DFT results

## triclinic ordered Ga2AlP0.5Sb0.5Bi2 (P1)
r2SCAN results
mean bond length at the Bi site for 4-fold coordination: 2.741 Å

## Ti7Nb3, (100) film, about 13 Å thick (on the ordered crystal's own axes), with Ta for the outermost Ti
PBEsol results
DOS near E_F (about ±0.2 eV): 1.683 states/eV per atom